Simulation summary

Compound, Space group, System, Method, Work function [eV]
hexagonal Pd2Ge, P-62m, (30-32) surface, DFT-PBEsol, 4.73